First-principles data

With DFT-HSE06, we obtain for the complex formed by a Li interstitial defect and an Y dopant on a Hf site in monoclinic HfO2 (charge -1, spin 1/2, about C1 symmetry, nucleus: O with 4 Hf at 2.11 to 2.25 Å, 2.14 Å from the atom with the most spin) (remark: this charge is never the stable one) an a_iso(¹⁷O) of -3.69 MHz, an electron–nuclear dipolar coupling constant T for ¹⁷O (A∥ = A_iso + 2T) of -6.99 MHz, a ¹⁷O quadrupole coupling constant of -0.67 MHz, an asymmetry parameter η of 0.47, a Voronoi spin population of the atom of 0.088 electrons and a p-projected spin magnetization within the atom's PAW sphere of 0.020 electrons.
Calculations on an O atom (neighbours Ga at 1.88 Å (which has 5 O), Zn at 1.90 Å (4 O), In at 2.27 Å (5 O), Zn at 2.28 Å (5 O)) in amorphous In-Ga-Zn oxide (In:Ga:Zn = 2:3:1) (defect-free, quenched sample 1, 1 eV broadening, energy scale calibrated to ZnO's measured peak) with LAK with a full core hole on r2SCAN geometries (remark: such values missed their lab check; a learned potential made the glass) yield an O K-edge onset energy (σ = 0.25 Mb) of 531.70 eV, a centroid energy of the O K-edge absorption spectrum between 528 and 548 eV of 538.49 eV, an E_peak (O K-edge XAS, peak 1 of 3) of 534.8 eV, a photon energy of O K-edge absorption peak 2 of 3 of 537.3 eV and an O K-edge absorption peak energy (3rd of 3 peaks) of 540.2 eV.
With r2SCAN+rVV10, we obtain for a substrate-free ZrO2 film with a thickness of 6 cation layers, cut parallel to the (101) plane of the polar Pca21 crystal (polar c axis, 1 O²⁻ moved from the negative face to the positive face per 1×2 surface supercell of 74 Å²) (remark: not checked against measurements) a deviation of the cation interplanar spacing d_1,2 from its bulk value (planes indexed from the surface with positive polarization charge) of -11.9 %, a deviation of the cation interplanar spacing d_2,3 from its bulk value (planes indexed from the surface with positive polarization charge) of 4.6 %, a deviation of the cation interplanar spacing d_3,4 from its bulk value (planes indexed from the surface with positive polarization charge) of -2.5 %, a deviation of the cation interplanar spacing d_4,5 from its bulk value (planes indexed from the surface with positive polarization charge) of 1.7 % and a deviation of the cation interplanar spacing d_5,6 from its bulk value (planes indexed from the surface with positive polarization charge) of -6.8 %.
With r2SCAN+rVV10, we obtain for antipolar orthorhombic (Pbca) ZrO2 with Ba on 3.12% of the cation sites and W on 3.12% of the cation sites (stress-free, one quasi-random Zr30BaWO64 cell) a crystal volume per cation-sublattice site of 33.99 Å3.
With rev-vdW-DF2, we obtain for the reaction CH3CH2I* → C2H5* + I* on Pt(111) (remark: this method missed its lab check; further bonds break past the saddle) a forward activation barrier from the adsorbed reactant of 0.26 eV and an apparent activation energy relative to the gas-phase reactant of -0.95 eV.
Calculations on a Ga atom (neighbours O at 1.84, 1.84, 1.84 and 1.85 Å; nearest metal Zn at 2.98 Å; 3.2 Å from the defect) at interstitial H (charge +1; as a hydroxyl; nearest metals In at 2.7 Å, In at 2.8 Å, In at 3.0 Å, Ga at 3.2 Å and Ga at 3.3 Å) in low-density a-InGaZnO4 model with ρ = 5.53 g·cm⁻³ with HSE06 on r2SCAN geometries (remark: such values missed their lab check; a learned potential made the glass; includes a lasting rearrangement of the glass; the sign means little, as η is near 1) yield a C_Q (e²qQ/h) of ⁷¹Ga of 13.9 MHz and an electric field gradient asymmetry parameter of 0.93.
With r2SCAN+rVV10, we obtain for the ligand transfer F* + SiHCl(CH3)2 → Cl* + SiHF(CH3)2, which hands Cl to a top Li atom (originally bonded to 5 F) on LiF (100) (A = 1.18 nm² per surface cell) (remark: the saddle covers only part of the step) a change in zero-point energy from the adsorbed state to the transition state of 0.00 eV and a zero-point correction to the apparent activation barrier, measured from the separated reactants of 0.00 eV.
With r2SCAN+rVV10, we obtain for one yttrium atom on an unsupported 1T-phase SnS2 monolayer with one sulfur vacancy on the upper side (remark: this method missed its lab check; a lower state that displaces an atom of the sheet isn't counted) an Eb at the lowest-energy site, relative to the free atom (positive = bound) of 6.93 eV, a most favorable site energy measured from bulk yttrium of -2.59 eV and a relative energy of the deepest site (zero: adatom on pristine sheet) of -1.03 eV.